Simulation summary

Q: What does DFT (r2SCAN) give for PrCrO4 (I41/amd)?
A: The degree of spin polarisation around E_F is 100 % and the largest local spin magnetic moment μ_spin is 1.671 μ_B.

Q: What does hybrid DFT (HSE06) give for AgCuAl3 (I4mm)?
A: The DOS within ~0.2 eV of E_F is 0.329 states/eV per atom.

Task: estimate the DFT-PBEsol result for a (101) film of Sc2ZrGa2 (about 12 Å thick (on the ordered crystal's own axes), with Al for the outermost Ga).
Answer: DOS within ~0.2 eV of E_F 1.078 states/eV per atom

Task: estimate the hybrid DFT (HSE06) result for Mg2SnSiP4 (I-4).
Answer: effective mass of electrons 0.44 mₑ

Q: What does r²SCAN+rVV10+SOC give for a Hg dopant on a Ga site (HgGa) in Ti₃Pt₂Ga (P4/mmm) (1 out of 4)?
A: The DOS within ~0.4 eV of E_F is 0.933 states/eV per atom.

Task: estimate the HSE12s result for Sc4RhPt2Zn (R-3m).
Answer: calculated bandgap 0.00 eV

Task: estimate the DFT-PBEsol result for Al substituting for Ni in Fe7Ni2 (P-3m1) (1 in 8).
Answer: unit-cell parameter a 3.986 Å, lattice parameter c 7.288 Å, mean distance between the dopant and its 8 nearest neighbours 2.476 Å and per-atom volume change ΔV/V_0 0.197 %

Q: What does DFT (r2SCAN) give for a Mn dopant on an In site (MnIn) in InGaZnO₄ (IGZO) (R3m) (1 out of 7)?
A: The total spin magnetic moment of the cell is 4 μ_B and the largest local spin magnetic moment μ_spin is 3.566 μ_B.

Task: estimate the DD-PBE0 result for a neutral Ga-on-Sb antisite (GaSb) (site 1 of 4) in GaAl₅Sb₆ (Pmm2) (calculated in a cell of 48 atoms) (remark: doubtful).
Answer: total spin magnetic moment of the cell 2 μ_B

Task: estimate the DFT-PBEsol result for the (110) surface of NiCuZnAl (F4̄3m) (8.2 Å thin film).
Answer: DOS within ~0.2 eV of E_F 0.400 states/eV per atom

Task: estimate the hybrid DFT (HSE06) result for the neutral O interstitial (Oᵢ) in ScGa₄Al₃N₈ (Cm) (calculated in a cell of 32 atoms).
Answer: calculated largest energy gap near the Fermi level 4.055 eV and calculated energy gap between occupied and unoccupied states 4.055 eV

Q: What does DFT (r2SCAN) give for NiCo2Ge2 (P-6m2) (remark: not the ground state)?
A: The unit-cell parameter a is 3.913 Å, the lattice parameter c is 4.838 Å, the density is 8.330 g/cm^3, the mean nearest-neighbour distance is 2.318 Å and the minimum interatomic distance is 2.259 Å.